Simulation summary

SiGe (R3m), under biaxial strain of +1% in the (0001) plane | GFN1-xTB (tight binding) | lowest zone-centre optic mode frequency (negative when imaginary): 72.48 cm^-1
cubic ZrBaO3 (Pm-3m) | revPBE | lowest zone-centre optic mode frequency (negative when imaginary): 89.42 cm^-1
CuPt-ordered Ga2PAs (R3m) | DFT (PBEsol) | lowest zone-centre optic mode frequency (negative when imaginary): 69.20 cm^-1
Pd5SiSn (R3m) | PET-MAD-S 1.6 (machine-learned potential) | lowest zone-centre optic mode frequency (negative when imaginary): 74.78 cm^-1
ScGaN2 (P3m1) | DFT (r2SCAN) | lowest zone-centre optic mode frequency (negative when imaginary): 150.6 cm^-1
Ga5InP5Sb (P3m1) | MACE-MPA-0 (machine-learned potential) | lowest zone-centre optic mode frequency (negative when imaginary): 36.64 cm^-1
V2NbWO8 (Cmmm) | PET-OMat-S (machine-learned potential) (remark: doubtful: it relaxed to a cell whose proportions differ from the given one's by over 8%) | lowest zone-centre optic mode frequency (negative when imaginary): 55.30 cm^-1
Co4WAl (F-43m) | PET-OMat-S (machine-learned potential) | lowest zone-centre optic mode frequency (negative when imaginary): -93.89 cm^-1
ZnCsBr3 (P63/mmc) | PET-OMat-S (machine-learned potential) | lowest zone-centre optic mode frequency (negative when imaginary): 25.01 cm^-1
Al4NAs2Sb (Pmm2) | PET-OMAD-S (machine-learned potential) | lowest zone-centre optic mode frequency (negative when imaginary): 53.60 cm^-1
Zn5Hg2CdTe8 (Pm) | PET-OMat-S (machine-learned potential) | lowest zone-centre optic mode frequency (negative when imaginary): 16.62 cm^-1
Sr2NaO6Cl (Fm-3m) | DFT (PBEsol) | lowest zone-centre optic mode frequency (negative when imaginary): 31.49 cm^-1